| crystal | space group | method | effective density of valence states at 300 K [per cm³] | distance to the next valence band of its spin [eV] | distance to the valence top of the other spin [eV] |
|---|---|---|---|---|---|
| Rb2KMnO4 | Imm2, orthorhombic | r2SCAN+U | 9.9e+19 | 0.25 | 1.20 |
| Li2RhF6 | P42/mnm, tetragonal | r2SCAN | 4.8e+20 | 0.00 | 0.36 |